Simulation summary

tetragonal VPt14Zn [#123], point defect Au_Pt (site 1 of 5), 1/28 substitution; vdW-DF3-opt2; DOS near EF (about ±0.4 eV) 1.020 states/eV per atom
monoclinic LaPd6Cu6 [#12], neutral point defect V_Pd (site 2 of 3), 26 atoms/cell; r²SCAN+SOC; DOS near EF (about ±0.4 eV) 0.310 states/eV per atom
tetragonal Nb8Rh [#139]; HSE; DOS near EF (about ±0.4 eV) 0.723 states/eV per atom
tetragonal HfRuPtSi2 [#119]; vdW-DF3-opt1; DOS near EF (about ±0.4 eV) 0.370 states/eV per atom
hexagonal Ru2B3 [#194], point defect Se_B (6-fold site), 1/24 substitution; HISS; DOS near EF (about ±0.4 eV) 0.124 states/eV per atom
rocksalt tantalum carbide [#225]; LDA; DOS near EF (about ±0.4 eV) 0.308 states/eV per atom
monoclinic MnAg4Au4Cu2 [#8]; LDA; DOS near EF (about ±0.4 eV) 0.317 states/eV per atom; spin polarisation of the electronic states near the Fermi level -14.14 %; largest atomic spin magnetic moment 3.905 μ_B
monoclinic In8N7As [#6]; GGA-PBEsol; DOS near EF (about ±0.4 eV) 0.064 states/eV per atom
awaruite (Ni3Fe); TM; DOS near EF (about ±0.4 eV) 0.761 states/eV per atom; spin polarisation of the electronic states near the Fermi level -62.86 %; largest atomic spin magnetic moment 2.967 μ_B; vs experiment: ordered moment = 3 μB (for Fe, ordered alloy, approximate value, neutron scattering)
tetragonal Ti9InPd17 [#107]; HSE; DOS near EF (about ±0.4 eV) 0.372 states/eV per atom
hexagonal VMoIr6 [#187], point defect Cu_Ir (site 2 of 2), 16.7% Cu doping; r²SCAN; DOS near EF (about ±0.4 eV) 0.658 states/eV per atom
triclinic Ga3BNAs3 [#1], neutral point defect V_As (next to 4 Ga), 32 atoms/cell; GGA-PBEsol; DOS near EF (about ±0.4 eV) 0.161 states/eV per atom